Computed values

HSE03 predicts that a 2D form of SnAsSe3 (remark: doubtful: the k-points may have missed a band edge, or a crossing of bands) has a computed band gap of 0.97 eV.

GW (G0W0@PBEsol) gives Ca3CdO4 in Cmmm (-1% uniaxial strain along [100]) a computed band gap of 4.21 eV.

GGA-PBE predicts that Ni3Cu3Sb2 in No. 115 has a computed band gap of 0.00 eV.

HSE gives In3Ga5N8 in No. 156 a computed band gap of 1.27 eV.

HSE predicts that HfGeSi2O8 in No. 156 has a computed band gap of 5.85 eV.

HSE06@PBE gives Sn2SiGeO8 in No. 47 a computed band gap of 2.89 eV.

GGA-PBE predicts that PbFCl-type CaFCl has a computed band gap of 5.68 eV.

HSE03 gives Ge2SiC in No. 187 (2 GPa) a computed band gap of 0.00 eV.

RPBE gives YGa2AlN4 in No. 6 a computed band gap of 1.81 eV.

HSE06@PBE predicts that tungsten triselenide in No. 127 (+1.5% biaxial (001) strain at constant perpendicular cell length) has a computed band gap of 0.97 eV.

HSE06@PBE predicts that WO3 in Pm-3m (-1% biaxial strain in the (001) plane) has a computed band gap of 2.21 eV. Experimentally, unstrained WO3 (P21/c) has a band gap of 2.6 eV (bulk).

MS2 predicts that Ce2GaSb4As in No. 107 has a computed band gap of 0.00 eV.

WC predicts that LuAu2 in No. 139 has a computed band gap of 0.00 eV.

GW (G0W0@PBE) gives hexagonal boron nitride (-4.5% (0001) biaxial strain) a computed band gap of 5.60 eV. When unstrained BN (hexagonal, P63/mmc) is measured, the band gap is 5.8 eV (direct).

r2SCAN+SOC gives InBNSb in P3m1 (+1.2% biaxial strain in the (0001) plane) a computed band gap of 0.00 eV.

HSE06@PBE gives HfSn3O8 in No. 47 (sheared by +0.75% between the [100] and [001] axes) a computed band gap of 3.05 eV.

B3LYP predicts that TaNb3As2Bi2 in No. 8 has a computed band gap of 0.00 eV.

WC gives CdHgSSe in No. 25 (+3.6% (001) biaxial strain) a computed band gap of 0.00 eV.

TPSS gives LaP3O8 in No. 8 a computed band gap of 4.42 eV.

HSE06@PBE predicts that orthorhombic dicalcium silicide has a computed band gap of 0.67 eV. Measurements on it find a band gap of 0.9 eV (298 K, from conductivity slope or optical absorption edge, not stated which).

DFT-LDA predicts that AuAg3 in No. 65 (sheared by +3.6% between the [010] and [100] axes) has a computed band gap of 0.00 eV.

HSE06@PBE gives HgMg2S2Se in No. 44 a computed band gap of 2.22 eV.

GGA-PBE gives In4GaAlAs6 in No. 156 (remark: doubtful: so small a gap may close between the k-points) a computed band gap of 0.03 eV.

HSE06@PBE predicts that MgCdS2 in P3m1 (on the lattice of MgCdSe2) has a computed band gap of 2.37 eV.